| crystal | space group | method | remark | result |
|---|---|---|---|---|
| rhombohedral Sn5SSe2Te2 | R3m | PET-OMAD-S (machine-learned potential) | - | C44 42.85 GPa; Poisson's ratio from the Hill-averaged bulk and shear moduli 0.304; aggregate compressional wave velocity V_P 3.508 km/s; speed of sound (shear waves, polycrystal) 1.862 km/s; θ_D from elastic constants 205.3 K |
| hexagonal TaHfCSb | P63mc | PET-OMat-S (machine-learned potential) | - | C44 114.6 GPa; Poisson's ratio from the Hill-averaged bulk and shear moduli 0.296; aggregate compressional wave velocity V_P 4.638 km/s; speed of sound (shear waves, polycrystal) 2.497 km/s; θ_D from elastic constants 324.9 K |
| rhombohedral Zn3CdS3Se | R3m | SevenNet-0 (machine-learned potential) | - | C44 19.98 GPa; Poisson's ratio from the Hill-averaged bulk and shear moduli 0.334; aggregate compressional wave velocity V_P 4.556 km/s; speed of sound (shear waves, polycrystal) 2.277 km/s; θ_D from elastic constants 269.5 K |
| cubic PdPtHfSc | F-43m | PBEsol | - | C44 53.38 GPa; intraband plasma frequency ω_p (isotropic average) 5.812 eV; direction-averaged ρλ 7.911 10⁻¹⁶ Ω m²; Poisson's ratio from the Hill-averaged bulk and shear moduli 0.388; aggregate compressional wave velocity V_P 4.128 km/s; speed of sound (shear waves, polycrystal) 1.769 km/s |
| tetragonal PbSr4S5 | I4/mmm | PET-MAD-S 1.6 (machine-learned potential) | - | C44 25.75 GPa; Poisson's ratio from the Hill-averaged bulk and shear moduli 0.237; aggregate compressional wave velocity V_P 4.787 km/s; speed of sound (shear waves, polycrystal) 2.810 km/s; θ_D from elastic constants 307.4 K |
| Cd2GeSiP4 | I-4 | PET-OMAD-S (machine-learned potential) | - | C44 46.17 GPa; Poisson's ratio from the Hill-averaged bulk and shear moduli 0.298; aggregate compressional wave velocity V_P 5.343 km/s; speed of sound (shear waves, polycrystal) 2.867 km/s; θ_D from elastic constants 342.7 K |
| tetragonal SnAl2Se | I-42d | PBEsol | - | C44 30.98 GPa; highest phonon frequency at q = 0 for the cell used in the calculation 336.0 cm-1; Poisson's ratio from the Hill-averaged bulk and shear moduli 0.295; aggregate compressional wave velocity V_P 4.594 km/s; speed of sound (shear waves, polycrystal) 2.478 km/s; θ_D from elastic constants 275.6 K |
| LiRuSb2O6 | R3 | SevenNet-l3i5 (machine-learned potential) | doubtful: it relaxed to a cell whose proportions differ from the given one's by over 8% | C44 29.76 GPa; Poisson's ratio from the Hill-averaged bulk and shear moduli 0.296; aggregate compressional wave velocity V_P 4.537 km/s; speed of sound (shear waves, polycrystal) 2.440 km/s; θ_D from elastic constants 343.1 K |
| trigonal Al3In3NP5 | P3m1 | GFN1-xTB (tight binding) | - | C44 22.78 GPa; Poisson's ratio from the Hill-averaged bulk and shear moduli 0.322; Vickers hardness predicted by an empirical model 4.246 GPa; aggregate compressional wave velocity V_P 5.393 km/s; speed of sound (shear waves, polycrystal) 2.763 km/s; θ_D from elastic constants 327.2 K |
| trigonal Hf2MoC3 | P3m1 | PET-OMat-S (machine-learned potential) | - | C44 36.54 GPa; Poisson's ratio from the Hill-averaged bulk and shear moduli 0.394; aggregate compressional wave velocity V_P 4.960 km/s; speed of sound (shear waves, polycrystal) 2.078 km/s; θ_D from elastic constants 284.9 K |
| tetragonal MgCa4Sr | P4/mmm | SevenNet-0 (machine-learned potential) | - | C44 10.78 GPa; Poisson's ratio from the Hill-averaged bulk and shear moduli 0.302; aggregate compressional wave velocity V_P 3.781 km/s; speed of sound (shear waves, polycrystal) 2.013 km/s; θ_D from elastic constants 194.7 K |
| NaFeO6I | P312 | PBEsol | - | C44 14.84 GPa; maximum local spin moment 1.642 μB; Poisson's ratio from the Hill-averaged bulk and shear moduli 0.281; aggregate compressional wave velocity V_P 4.816 km/s; speed of sound (shear waves, polycrystal) 2.656 km/s; θ_D from elastic constants 379.7 K |